Simulation summary

- RuNiGe2 (space group P4/mmm): LDA D(E) averaged from about 0.2 eV below to about 0.2 eV above E_F 0.510 states/eV per atom, ⟨v_F⟩ 4.220 10⁵ m/s